Computed values

Within PET-OMat-S (machine-learned potential), a neutral tantalum-on-niobium antisite in TaNbW₆ (space group P4/mmm) (32-atom supercell, elemental reference states) is found to have a defect formation energy of -0.12 eV.

A (110) thin film of Fe₃PtNi₂ (~7 Å thick, indexed on the ordered crystal's axes) was studied in DFT (r2SCAN), where its total magnetic moment per atom equals 1.85 Bohr magnetons per atom.

Sc₂Pt₅Zn (100) (space group Pbam) (5.6 Å thick film) was studied in hybrid DFT (HSE06) (remark: doubtful: it includes the strain energy of another functional's geometry), where its surface energy equals 2.00 J m⁻².

In₅N₄P (112̄0) (space group R3m) (5.4 Å thick film) was studied in DFT-PBEsol, where its calculated smallest valence-to-conduction band gap at the same k-point equals 0.603 eV.

Within r2SCAN+rVV10, B substituting for N (3-fold site) in W2N3 (space group P63/mmc) (1 in 24) is found to have a substitutional energy of -4.13 eV.

A gallium atom occupying an aluminum lattice site (next to 8 Al and 4 Ti) in TiTaAl₄ (space group I4̄m2) (1 out of 16) was studied in r2SCAN+SOC (remark: doubtful: it includes the strain energy of another functional's geometry), where its substitutional energy equals -0.03 eV.

Within DFT-PBEsol, Ag substituting for Pt in Pt2PdSi4 (space group R-3m) (1 in 8) is found to have an average DOS within approximately ±0.4 eV of the Fermi level of 0.323 states/eV per atom.

TiV₃S₈ (space group Immm) was studied in DFT-PBEsol, where its average DOS within approximately ±0.4 eV of the Fermi level equals 0.657 states/eV per atom and its maximum zone-centre phonon frequency ω_max of the modelled cell equals 435.8 cm^-1.